Calculated properties

At the r2SCAN+rVV10 level, TlAl2AsO6 [P-3] shows a formation energy per atom of -2.27 eV/atom. At the r2SCANh level, Tl₂O (thallous oxide) [R3̄m] shows a magnetization M of 0.00 μB/atom. According to PBE, Y₂Mg₂Ru [I4/mmm] has an incompressibility of 52 GPa. At the HSE06 level, InNbS2 [P-6m2] shows a calculated E_gap of 0.00 eV.